Calculated properties

| crystal | space group | functional | V/N [A^3/atom] |
|---|---|---|---|
| ZrTeO4 | Cmmm | MACE-MPA-0+D3(BJ) (machine-learned potential) | 14 |